Simulation summary

At the r2SCAN+rVV10 level, a (0001) slab of GaN in the wurtzite structure between the NbO2 faces of shorted SrNbO3(001) electrodes (8 cation planes thick, cubic perovskite SrNbO3 strained to fit the film, single domain, planes counted from the interface that the polarization points away from) (remark: not checked against measurements; an interface reacted) shows an out-of-plane polar cation-anion offset in cation plane 7 of 0.65 Å and an out-of-plane polar cation-anion offset in cation plane 8 of 0.21 Å. At the TASK on r2SCAN geometries level, ZnSe (F-43m) with As on 6.25% of the Se sites (1.4×10²¹ cm⁻³) (periodic array of neutral dopants, at the undoped r2SCAN lattice, no spin-orbit coupling) (remark: not checked against measurements) shows a spectral weight kept by the unfolded band (at the Fermi surface) of 58 %, a share of the band on As (at the Fermi surface) of 20 % and a share of the band on the replaced atom before doping (at the Fermi surface) of 4.8 %.